Simulation summary

crystal	symmetry	theory	remark	result	measured
Rb2Zn3(SeO3)4	P21/c	HSEsol	-	a-axis lattice constant 14.029 Å; unit-cell parameter b 7.025 Å; unit-cell edge length c 14.867 Å; β 94.99 °	-
delafossite CuInO$_2$	-	r2SCAN	-	formation enthalpy -1.33 eV/atom	-
strontianite (SrCO$_3$)	-	r2SCAN+D4	-	single-crystal elastic constant C33 111 GPa; single-crystal elastic constant C44 39.9 GPa; single-crystal elastic constant C66 28.9 GPa	-
orthorhombic bismuth zinc oxyborate (Bi₂ZnB₂O₇)	Pba2	r2SCAN0	-	computed minimum direct energy gap 4.97 eV	-
SrCu2O2	I41/amd	PBEsol	-	a-axis lattice constant 5.418 Å; unit-cell edge length c 9.736 Å	a = 5.48 Å (single crystal, X-ray diffraction)
GdC2	I4/mmm	PBE	-	Gd spin moment 6.82 Bohr magnetons	-
LaIr$_3$	R$\bar{3}$m, #166	HSEsol	-	mean atomic volume 17.9 Å^3/atom	-
Zn$_2$In$_2$S$_5$	R3m, #160	HSEsol	-	computed minimum direct energy gap 0.92 eV	band gap 2.7 eV (IIIa, 300 K, direct, E perpendicular to c, absorption)
langasite-type Sr$_3$Ga$_3$TaSi$_2$O$_{14}$	-	r2SCAN0	of the electrons alone, at long wavelengths	n 1.73; n$_{max}$ − n$_{min}$ 0.0458	-
GdPd$_3$	Pm$\bar{3}$m, #221	revPBE	-	Gd spin moment 6.95 Bohr magnetons	-
MnGeAs2	I-42d	PBEsol	-	a-axis lattice constant 5.734 Å	-
zircon GdVO$_4$	-	vdW-DF-cx	-	formation enthalpy -3.11 eV/atom	-